DFT results

Crystal & Functional & Remark & Effective work function (EWF) [eV] \\
\hline
Al$_{2}$O$_{3}$ with a largely disordered Ti$_{3}$Sr overlayer, interfacial oxygen 4.5 nm⁻² & r2SCAN meta-GGA & a learned potential made the glass; this method failed its lab check & 2.991 \\